Within ωB97M-V//ωB97X-D3(BJ), IrCl3Br⁺ → IrCl2Br⁺ + Cl (gas phase) (remark: not checked against measurements; a ground state's spin is unsure) is found to have a ΔE_diss(0 K) of 2.41 eV.
Within transition-state theory on r2SCAN+rVV10, one He atom in HfO2 with an amorphous structure (remark: not checked against measurements; a learned potential made the glass; uncertain by an order of magnitude or more; a real film may be far more permeable; in some cells the top is approximate, as no saddle converged) is found to have a dilute-gas permeability at 25 °C (log10 of the value in mol/(m s Pa), median of 5 cells) of -47.5, a dilute-gas permeability at 200 °C (log10 of the value in mol/(m s Pa), median of 5 cells) of -34.9 and a dilute-gas permeability at 400 °C (log10 of the value in mol/(m s Pa), median of 5 cells) of -28.6.
an isolated neutral Ti–Sn atom pair (lowest potential curve found, separated-atom asymptote set to zero) was studied in scalar-relativistic LDA (remark: not checked against measurements), where its interaction energy ΔE_int at 1.2 Å equals 68.15 eV, its interaction energy ΔE_int at 1.3 Å equals 44.62 eV, its interaction energy ΔE_int at 1.4 Å equals 28.88 eV, its interaction energy ΔE_int at 1.5 Å equals 18.20 eV, its interaction energy ΔE_int at 1.6 Å equals 11.17 eV and its interaction energy ΔE_int at 1.8 Å equals 3.256 eV.
Within r2SCAN+rVV10, MoF6 adsorbed on W(110), with half a layer of O in threefold hollows (2×1) (1.13 nm² cell) (remark: includes a rearrangement of the surface) is found to have a shortest adsorbate–surface F–W distance (F of the adsorbate, W of the surface) of 2.06 angstrom, a maximum Mo-F bond elongation upon adsorption of 16 % and a net molecular charge in the adsorbed state (Bader partitioning) of -1.34 e.
Within r2SCAN with half a core hole, an O atom (neighbours Ga at 1.86 Å (which has 4 O), Zn at 1.99 Å (4 O), In at 2.17 Å (4 O), Zn at 2.21 Å (5 O); 3.74 Å from the defect) at an O vacancy (charge 0; the missing O was bonded to 2 In and 2 Zn; nearest metals Zn at 1.7 Å, In at 1.8 Å, In at 2.5 Å, Zn at 2.6 Å and Zn at 3.5 Å) in amorphous In-Ga-Zn oxide (In:Ga:Zn = 1:1:2) (1 eV broadening, energy scale calibrated to ZnO's measured peak) (remark: such values missed their lab check; a learned potential made the glass) is found to have an O K-edge onset energy (σ = 0.25 Mb) of 532.08 eV, an intensity-weighted mean energy of the O K-edge absorption (528–548 eV) of 538.83 eV and an oxygen K-shell absorption peak energy E_p (only peak) of 536.7 eV.
Within r2SCAN-D4//ωB97X-D3(BJ), the gas-phase ion-pair formation e⁻ + ReO2Cl2 → ReO2Cl⁺ + Cl⁻ + e⁻ (remark: not checked against measurements) is found to have a thermodynamic energy threshold E_thr at 0 K of 9.45 eV.
Within transition-state theory on PBEsol, a single Ir adatom on the Ru(10-10) surface (remark: the same calculation in r2SCAN+rVV10 missed its lab check on barriers) is found to have a rate constant k_hop(25 °C) per path, second easiest direction of 6.3e-12 s⁻¹, a rate constant k_hop(100 °C) per path, second easiest direction of 3.2e-07 s⁻¹, a rate constant k_hop(250 °C) per path, second easiest direction of 0.072 s⁻¹ and a rate constant k_hop(400 °C) per path, second easiest direction of 68 s⁻¹.
Within r2SCAN, C on Si's site next to interstitial H in diamond cubic Si [Fd-3m] (charge +1) (remark: such values missed their lab check; one k-point can split like atoms by about 0.3 eV; the frozen core may make Si's shifts 10 to 20% too large) is found to have an initial-state Si 2p core-level shift (CLS) in binding energy vs. pristine bulk, mean over 3 atoms 2.2 Å from the defect centre of 0.75 eV, a defect-induced change in the 2p binding energy of one silicon atom 2.7 Å from the center of the defect (initial-state model, relative to the perfect crystal) of 1.12 eV, an initial-state Si 2p core-level shift (CLS) in binding energy vs. pristine bulk, mean over 4 atoms 3.7 Å from the defect centre of 0.31 eV, an initial-state Si 2p core-level shift (CLS) in binding energy vs. pristine bulk, mean over 3 atoms 3.8 Å from the defect centre of 0.46 eV, an initial-state Si 2p core-level shift (CLS) in binding energy vs. pristine bulk, mean over 3 atoms 4.0 Å from the defect centre of 0.14 eV and a defect-induced change in the 2p binding energy of one silicon atom 5.8 Å from the center of the defect (initial-state model, relative to the perfect crystal) of 0.39 eV.
F⁻ attack on a Ge(SiH3)(OH)2-SiH3 cluster representing SiGe with Ge–Si bond rupture in aqueous medium (1 further explicit water, etchant at 1 mol/L, associative path) was studied in DLPNO-CCSD(T)/CBS//B3LYP-D4 plus ωB97M-V/SMD solvation (remark: this method missed its lab check; with so few waters the separated reactants lie too high, so the etchant seems too reactive), where its Gibbs free energy change from the separated reactants to the product complex at 25 °C equals -8.5 kJ mol⁻¹.
Within rev-vdW-DF2, the band of the bend of OH bonded to Hf and Si (one mode per cell) at the reacting site before the step O-HfCl3* + NH3 → O-HfCl2(NH2)* + HCl (earlier: HfCl4 binds at O-H and loses Cl as HCl) on hydroxylated α-cristobalite SiO2(101) (single silanols, 4.9 OH/nm²) (lateral cell size 1.6 nm²) (remark: such values missed their lab check in r2SCAN+rVV10) is found to have a ν̃_harm of 1118 1/cm.
He diffusing interstitially in cubic Ni [#225] (FM state, at the energy maximum along the 3D migration path, He 4-fold coordinated to Ni) was studied in RPBE (remark: rough, from a coarse k-mesh), where its Ω_rel equals 8.8 Å3.
Within PW6B95-D3(BJ)//ωB97X-D3(BJ), the gas-phase reaction SiCl(CH3)3 + C6H5OH → Si(CH3)3(OC6H5) + HCl (second reactant: a molecular model of a phenolic hydroxyl; surface modeled: an oxidised carbon mask, or a resist) (remark: not checked against measurements) is found to have a molar reaction enthalpy Δ_rH at T = 298 K of 8.4 kJ mol⁻¹.
the Ge–H bond-breaking reaction of SiGe with HF in aqueous media (cluster model: Ge(SiH3)2F–H) (associative pathway, 3 additional explicit waters, etchant concentration 1 mol/L) was studied in r2SCAN-D4/SMD//B3LYP-D4 (remark: this method missed its lab check), where its ΔG_RC relative to isolated reactants (T = 25 °C) equals 26.2 kJ mol⁻¹, its ΔG_IM relative to the sum of the isolated reactants (adduct intermediate, T = 25 °C) equals 33.3 kJ mol⁻¹, its free energy of the second transition state (Ge–H bond breaking and hydrogen transfer) with respect to the isolated reactants at 25 °C equals 101.8 kJ mol⁻¹ and its Gibbs free energy change from the separated reactants to the product complex at 25 °C equals 1.3 kJ mol⁻¹.
An In atom (bonded to 6 O at 2.13 to 2.32 Å) in amorphous In-Ga-Zn oxide (In:Ga:Zn = 5:1:3) (defect-free, quenched sample 4) was studied in LAK on r2SCAN geometries (remark: such values missed their lab check, which had only other elements; a learned potential made the glass), where its QCC C_Q for In-115 equals 113 MHz.
Within r2SCAN, an undercoordinated Si site (three O neighbors, one dangling bond) to which F has been added near the boundary between SiO2 and the polar planes of 4H-SiC (depth 4.6 Å from interface 1 into amorphous SiO2, 4H-SiC Si face (0001)) (remark: one site in one model; the site was built around H, so may be tight; a lower structure may be missing; not checked against measurements) is found to have an energy released on binding a free F atom, with the defect in charge state 0 both before and after of 7.04 eV, a binding energy with respect to free atomic fluorine (positive when bound) for E_F at the valence band edge of 4H-SiC of 5.55 eV, an energy released on binding a free F atom with the Fermi level in the middle of the 4H-SiC band gap of 6.85 eV and a fluorine binding energy referenced to the isolated atom in the n-type limit (Fermi energy at the CBM of 4H-SiC, positive if favorable) of 7.04 eV.
A Zn atom (bonded to 5 O; 3.19 Å from the defect) at an O vacancy (charge +2; the missing O was bonded to 1 In, 2 Ga and 1 Zn; nearest metals In at 2.3 Å, Zn at 2.3 Å, Ga at 2.4 Å, Ga at 2.7 Å and Ga at 2.9 Å) in amorphous InGaZnO4 was studied in r2SCAN (remark: such values missed their lab check; a learned potential made the glass; includes a lasting rearrangement of the glass; the sign means little, as η is near 1), where its electric quadrupole interaction constant C_Q(⁶⁷Zn) equals 21.3 MHz and its EFG asymmetry parameter η equals 0.96.
An N atom (bonded to 6 Ti at 2.13 to 2.18 Å; 3.5 Å into the electrode from the electrode's outer plane that the polarization points towards) in a stack of TiN(111)/Hf0.5Zr0.5O2/TiN(111) heterostructure with an orthorhombic Hf0.5Zr0.5O2 layer was studied in r2SCAN ΔSCF (remark: atoms' shifts narrowly missed their lab check; one small model of the interface; the stack's own moments are left out), where its nitrogen 1s photoelectron binding energy E_b below the Fermi level, calibrated to one experimental reference line equals 397.07 eV and its N 1s CLS vs. mean BE inside the electrode equals 0.01 eV.
a rearranged form of bare C54-TiSi2(001), after adsorbing 3.8 H per nm² (lateral cell area of 1.57 nm²) was studied in rev-vdW-DF2//r2SCAN+rVV10, where its WF equals 4.40 eV and its work function change relative to the unmodified surface equals -0.18 eV.
Within r2SCAN + T-matrix and Boltzmann transport, a Cu interstitial defect in zinc-blende GaP [#216] (+1 charge state, 1 × 10²⁰ defects per cm³, excluding phonon scattering by free carriers) (remark: this method missed its lab check on dopants that give free carriers; the defect's scattering is probably a little low; may not be converged in the phonon mesh) is found to have a lattice thermal conductivity κ_L at 200 K of 51.2 W/m-K, a lattice thermal conductivity κ_L at 400 K of 28.0 W/m-K and a lattice thermal conductivity κ_L at 600 K of 20.0 W/m-K.
Within r2SCAN ΔSCF on HSE06 geometries, an O atom (bonded to 1 Al at 1.81 Å and 2 Hf at 1.99 to 2.16 Å; 0.8 Å into the amorphous HfO2 from the SiO2/HfO2 interface nearest the channel's lower face) in a stack of Al-doped HfO2/SiO2 on Si(001) (remark: atoms' shifts narrowly missed their lab check; one small model of the interface; a final state kept from drawing electrons into an empty level; includes this model's interface dipole) is found to have a ΔBE(O 1s) vs. the interior mean of the a-SiO2 on the channel's top surface of -0.81 eV.
the TaCl* + H* → Ta* + HCl* step on the Al-terminated (110) facet of Al3Ta was studied in harmonic transition-state theory on optB88-vdW//rev-vdW-DF2 (remark: the same calculation in rev-vdW-DF2 missed its lab check on barriers; a lower minimum lies just before the saddle), where its lg(k_f/s⁻¹) at 200 °C, site-normalised, unit coverages equals -9.3, its lg(k_f/s⁻¹) at 300 °C, site-normalised, unit coverages equals -5.4 and its lg(k_f/s⁻¹) at 400 °C, site-normalised, unit coverages equals -2.6.
gaseous AsH2Ph⁺ (doublet, cation of: phenylarsine) was studied in ωB97X-D3(BJ), where its As–H distance (center to ligand) equals 1.499 angstrom, its As–C distance (center to ligand) equals 1.855 angstrom, its C-As-H bond angle equals 109 degrees and its H-As-H bond angle equals 108 degrees.
A complex of substitutional Si and a H interstitial defect in cubic C [#227] (charge -1, atom: Si with 1 H at 1.39 Å and 4 C at 1.74 to 1.78 Å, part of the defect) was studied in r2SCAN ΔSCF (remark: such values missed their lab check; the frozen core may make Si's shifts 10 to 20% too large), where its Si 2p binding energy minus that of silicon substituting for carbon in charge state 0 equals -2.19 eV, its Si 2p BE shift due to initial-state effects, relative to the Si-on-C defect at q = 0 equals -1.96 eV and its final-state contribution to the Si 2p core-level shift relative to Si on the C site in charge state 0 equals -0.23 eV.
Within r2SCAN, an O atom (bonded to 3 In; 3.88 Å from the defect) at interstitial H (charge -1; as a hydroxyl; nearest metals Ga at 2.5 Å, Zn at 2.7 Å, In at 2.7 Å, Zn at 3.1 Å and In at 3.2 Å) in amorphous In-Ga-Zn-O (In:Ga:Zn = 4:1:1) (remark: such values missed their lab check; a learned potential made the glass; it may ionize in a larger cell; metals trap two of the electrons, and in HSE06 such forms are almost never as stable as charge +1) is found to have a ¹⁷O QCC (C_Q) of 5.09 MHz and an EFG asymmetry parameter η of 0.36.
Within ωB97M-V//ωB97X-D3(BJ), SnI4⁺ → SnI3⁺ + I (gas phase) (remark: not checked against measurements) is found to have a ΔE_diss(0 K) of 0.76 eV.
Within r2SCAN + spin-orbit coupling + Boltzmann transport with a constant mean free path, tetragonal YAgSb2 [#129] (relaxed using the r2SCAN functional) (remark: the same calculation in r2SCAN missed its lab check; may not be converged; so anisotropic that a polycrystal's value can lie far from the mean) is found to have an apparent carrier concentration from the magnitude of the mean Hall coefficient at 295 K of 0.504 ×10²² cm⁻³ and a Hall mobility at 295 K divided by the mean free path in nm of 4.41 cm²/(V s).
Within r2SCAN-D4//ωB97X-D3(BJ), gaseous Ni(MeCp)2 (name: bis(methylcyclopentadienyl)nickel) is found to have a vertical ionization energy of 6.13 eV and an adiabatic IP of 5.82 eV.
Within r2SCAN, brittle cleavage parallel to the (100) crystallographic plane of cubic PtAl2 [#225] (fluorite structure) (remark: this method missed its lab check; leaves out plastic flow and lattice trapping) is found to have a minimum Griffith mode-I fracture toughness over crack-front directions of 0.68 MPa m^0.5 and a mode I critical stress intensity factor from the Griffith criterion, maximized over crack-front directions of 0.69 MPa m^0.5.
Within r2SCAN, one F atom replacing one O atom in amorphous In-Zn oxide (In:Zn atomic ratio 2:1) (original O-site coordination: 1 Zn + 3 In at 2.09, 2.15, 2.17 and 2.21 Å, respectively) (remark: a learned potential made the glass; not checked against measurements; one site in one model) is found to have a V_O filling energy per ½F2 (charge +2 vacant, +1 occupied, ε_F at the CBM, negative if energy is released) of -4.37 eV.
A Cl atom (in AlCl2; bonded to Al, and to Ni of the surface) of reacted AlMeCl2 (split into AlCl2 (on Ni and Si) and CH3 (on Si)) on bare NiSi(010), in the setting Pnma, whose b is the shortest axis (coverage 0.89 per nm²) was studied in RPBE ΔSCF on r2SCAN+rVV10 geometries (remark: its lab check passed, but had no case like this; the thin slab distorts; the surface is metastable, as it has a lower form; other products may be lower), where its binding energy of the Cl 2p3/2 photoemission line (zero at the Fermi level, calibrated using one measured line) equals 198.57 eV.
V_O defect in the interface region of HfO2 on Si(001) (1.1 Å into the amorphous HfO2 from interface 1, the upper (001) face of Si against HfO2, total charge +1, reaction: H in the O vacancy → the vacancy + H on a nearby anion) was studied in HSE06 (remark: one path at one site in one model; the products have a lower arrangement; not checked against measurements), where its energy of the transition state relative to the final state equals 1.18 eV and its ΔE_rxn equals 0.33 eV.
Within optB88-vdW//PBE0-D3(BJ), the gas-phase reaction TaCl4 → TaCl3 + Cl (remark: a ground state's spin is unsure) is found to have an enthalpy change for the reaction at 298 K of 425.1 kJ mol⁻¹.